rVV10 run on Mo2S5TeW (Cm), 2D sheet, 1 layer (remark: doubtful) finished: conduction band minimum below the vacuum level = 3.84 eV
GGA-PBEsol run on BeS3Zn2 (010) (Imm2), 16.5 Å film finished: conduction band minimum below the vacuum level = 3.26 eV
MS1 run on BiRhSe (001) (P213), 12.6 Å film finished: conduction band minimum below the vacuum level = 4.40 eV
DFT-LDA run on As2K3Na2Rb (11-20) (P3m1), 10.6 Å film finished: conduction band minimum below the vacuum level = 2.78 eV
GGA-PBEsol run on orthorhombic barium metagermanate (100), 9.1 Å film finished: conduction band minimum below the vacuum level = 1.90 eV
GGA-PBEsol run on Mg2STe (R3m), (11-20) surface, 8.5 Å film finished: conduction band minimum below the vacuum level = 3.38 eV
r²SCAN run on BCuSe2 (010) (Pna21), 3.7 Å film finished: conduction band minimum below the vacuum level = 3.76 eV
HISS run on Al3GaN2P2 (11-20) (P3m1), 5.2 Å film finished: conduction band minimum below the vacuum level = 3.55 eV
HSE run on H4PtSr (001) (Immm), 10.5 Å film finished: conduction band minimum below the vacuum level = 3.82 eV
r²SCAN+D3(BJ) run on HfSe6Sn2 (P-31m), 2D sheet, 3 layers finished: conduction band minimum below the vacuum level = 5.75 eV
GGA-PBEsol run on CaZnSi (P63/mmc), (11-20) surface, 10.4 Å film finished: conduction band minimum below the vacuum level = 3.85 eV
GGA-PBEsol run on At2Cd (R-3m), 2D sheet, 1 layer finished: conduction band minimum below the vacuum level = 3.90 eV
vdW-DF2 run on F6PbZn (11-20) (R-3), 13.1 Å film finished: conduction band minimum below the vacuum level = 7.65 eV
WC run on I2Se2Zr, 2D sheet finished: conduction band minimum below the vacuum level = 4.51 eV
DFT-LDA run on AsSSi (P-1), 2D sheet, 2 layers finished: conduction band minimum below the vacuum level = 4.21 eV
PBEsol+D3(BJ) run on AgGaSe3Zn (010) (Cm), 4.0 Å film finished: conduction band minimum below the vacuum level = 3.49 eV
HSE06+D3 run on Pt3SeS5 (Cm), sheet, 1 layer (remark: doubtful) finished: conduction band minimum below the vacuum level = 4.11 eV
WC run on scandium orthoniobate (010) (C2/c), 15.7 Å film (remark: doubtful: the cells may differ in a second way, such as a distortion that only some of them made, so their differences needn't come from the stated change) finished: conduction band minimum below the vacuum level = 3.23 eV
GGA-PBEsol run on chromium selenide bromide, S_Se center in a sheet, 1 in 12 finished: conduction band minimum below the vacuum level = 5.45 eV
HISS run on HfS4Sn, P_S center (next to 1 Hf and 2 Sn) in a sheet, 6.25% P (remark: doubtful) finished: conduction band minimum below the vacuum level = 5.57 eV
HSEsol run on AlGaSe3 (C2/m), 2D sheet, 1 layer finished: conduction band minimum below the vacuum level = 4.26 eV
TASK run on In2N3Sc (11-20) (P3m1), 7.0 Å film finished: conduction band minimum below the vacuum level = 2.70 eV
r²SCAN run on La3O6Sc (010) (Amm2), 14.0 Å film finished: conduction band minimum below the vacuum level = 1.46 eV
TM run on Cd2OTe (I-42d), (110) surface, 4.1 Å film finished: conduction band minimum below the vacuum level = 3.75 eV